With r2SCAN, we obtain for Ca substituting for Al at the (10-14) twin boundary in corundum Al2O3 (substituting on the most compressed Al site, charge -1, one solute atom per 0.67 nm²) (remark: not checked against measurements; no finite-size charge correction; the two grains differ in potential) a segregation energy relative to a substitutional site in bulk Al2O3 (negative = favorable segregation) of 0.50 eV.